RPBE on r²SCAN geometries gives one impact of a neutral 25 eV F atom on Si(100)-(2×1) surface with all dimers doubly occupied by F (one per dimer atom) (0° incidence (along the normal), aimed 0.1 Å from the top Si atom, passing an F 1.5 Å above the top at 0.59 Å and an Si at the top at 0.10 Å, slab temperature 0 K) (remark: not checked against measurements; one trajectory, not a mean) a post-impact energy change, relaxed slab holding the F plus departed species at rest, referenced to the pristine slab plus free projectile of -3.44 eV.